DFT results

## PdPt$_3$Ge$_2$Si$_2$ (No. 6)
DFT (PBE) results
density of electronic states g(E) within roughly 0.2 eV on either side of the Fermi level: 0.264 states/eV per atom

## MoSiC2 (P-4m2), +3% biaxial strain in the (001) plane, other dimensions held
r2SCAN meta-GGA results
density of electronic states g(E) within roughly 0.2 eV on either side of the Fermi level: 0.670 states/eV per atom
Fermi velocity averaged over the Fermi surface: 3.886 10⁵ m/s
strain-induced change in total energy: 27.88 meV per atom
mean in-plane stress σ$_∥$ (positive = tensile): 11.89 GPa

## RhAl (No. 166), using the CoAl cell parameters
r2SCAN meta-GGA results
density of electronic states g(E) within roughly 0.2 eV on either side of the Fermi level: 0.508 states/eV per atom
Fermi velocity averaged over the Fermi surface: 6.990 10⁵ m/s

## VSn$_2$S$_6$ (No. 164)
r2SCAN meta-GGA results
density of electronic states g(E) within roughly 0.2 eV on either side of the Fermi level: 0.278 states/eV per atom
electron spin polarization in an energy window around E$_F$: 91.74 %
largest single-site spin moment (m$_{max}$): 1.381 μ_B

## MnRhCoSn (No. 216), under an applied pressure of 15 GPa
DFT (PBE) results
remark: doubtful
density of electronic states g(E) within roughly 0.2 eV on either side of the Fermi level: 0.257 states/eV per atom
electron spin polarization in an energy window around E$_F$: 82.48 %

## Hf2TaS3Se3 (P3m1), -3.6% biaxial strain in the (0001) plane
r2SCAN+rVV10 results
density of electronic states g(E) within roughly 0.2 eV on either side of the Fermi level: 0.263 states/eV per atom

## TiMoCo$_4$ (No. 216)
optB88-vdW results
density of electronic states g(E) within roughly 0.2 eV on either side of the Fermi level: 1.750 states/eV per atom

## FeTaS$_4$ (No. 187)
DFT (PBE) results
density of electronic states g(E) within roughly 0.2 eV on either side of the Fermi level: 0.633 states/eV per atom
electron spin polarization in an energy window around E$_F$: -15.93 %
largest single-site spin moment (m$_{max}$): 1.435 μ_B

## Hf$_2$Ti$_3$N$_5$ (No. 12)
DFT (PBE) results
density of electronic states g(E) within roughly 0.2 eV on either side of the Fermi level: 0.400 states/eV per atom

## B1 ScSe
DFT (PBE) results
density of electronic states g(E) within roughly 0.2 eV on either side of the Fermi level: 0.644 states/eV per atom
Fermi velocity averaged over the Fermi surface: 6.258 10⁵ m/s
G$_{Hill}$: 39.03 GPa
Young's modulus (Voigt–Reuss–Hill average): 101.1 GPa
elastic modulus C$_{11}$: 195.6 GPa
elastic modulus C$_{12}$: 25.40 GPa

## Ag$_4$PdNiSn$_2$ (No. 6), +1% (001) biaxial strain
DFT (PBEsol) results
density of electronic states g(E) within roughly 0.2 eV on either side of the Fermi level: 0.439 states/eV per atom
strain-induced change in total energy: 1.199 meV per atom
mean in-plane stress σ$_∥$ (positive = tensile): 1.156 GPa

## TaNbCN (No. 156)
DFT-LDA results
density of electronic states g(E) within roughly 0.2 eV on either side of the Fermi level: 0.496 states/eV per atom
Fermi velocity averaged over the Fermi surface: 3.796 10⁵ m/s

## HfPtSe$_2$Te$_2$ (No. 6), -1.5% (100) biaxial strain
PBE+D3(BJ) results
density of electronic states g(E) within roughly 0.2 eV on either side of the Fermi level: 0.271 states/eV per atom
strain-induced change in total energy: 3.582 meV per atom
mean in-plane stress σ$_∥$ (positive = tensile): -1.503 GPa

## Pt$_3$TeSe$_5$ (No. 156)
DFT-LDA results
density of electronic states g(E) within roughly 0.2 eV on either side of the Fermi level: 0.337 states/eV per atom

## Ni$_2$In$_3$ (No. 164), +0.5% (11$\bar{2}$0) biaxial strain
optB86b-vdW results
density of electronic states g(E) within roughly 0.2 eV on either side of the Fermi level: 0.331 states/eV per atom

## PtNi$_3$ (No. 10)
DFT (PBE) results
density of electronic states g(E) within roughly 0.2 eV on either side of the Fermi level: 1.399 states/eV per atom
Fermi velocity averaged over the Fermi surface: 2.775 10⁵ m/s
electron spin polarization in an energy window around E$_F$: -56.69 %
largest single-site spin moment (m$_{max}$): 0.699 μ_B

## Ga$_2$Al$_2$N$_2$AsP (No. 3), +1.5% (001) biaxial strain
DFT (PBE) results
remark: doubtful
density of electronic states g(E) within roughly 0.2 eV on either side of the Fermi level: 0.109 states/eV per atom

## Sr2TiFeO6 (Fm-3m), -1.5% uniaxial strain along [110]
SCAN results
remark: doubtful: the run may have ended in a false, metastable or unconverged electronic or spin state
density of electronic states g(E) within roughly 0.2 eV on either side of the Fermi level: 0.302 states/eV per atom
electron spin polarization in an energy window around E$_F$: -100 %
largest single-site spin moment (m$_{max}$): 1.611 μ_B

## Sr$_2$TiNbO$_6$ (No. 123), +3% (001) biaxial strain
revTPSS results
density of electronic states g(E) within roughly 0.2 eV on either side of the Fermi level: 0.229 states/eV per atom

## WMoGeSi$_3$ (No. 38), uniaxial [010] strain of -2.25%, laterally clamped
optB88-vdW results
remark: doubtful
density of electronic states g(E) within roughly 0.2 eV on either side of the Fermi level: 0.120 states/eV per atom

## Cd$_6$SiGeO$_2$ (No. 44)
DFT (PBE) results
density of electronic states g(E) within roughly 0.2 eV on either side of the Fermi level: 0.191 states/eV per atom

## Cu4Ti3Al (Im-3m)
DFT-LDA results
density of electronic states g(E) within roughly 0.2 eV on either side of the Fermi level: 0.899 states/eV per atom

## SiGa (No. 216)
r2SCAN+rVV10 results
density of electronic states g(E) within roughly 0.2 eV on either side of the Fermi level: 0.540 states/eV per atom
Fermi velocity averaged over the Fermi surface: 8.223 10⁵ m/s

## Hf$_3$VCN$_3$ (No. 107), using the Hf$_3$ZrCN$_3$ cell parameters
r2SCAN meta-GGA results
density of electronic states g(E) within roughly 0.2 eV on either side of the Fermi level: 0.482 states/eV per atom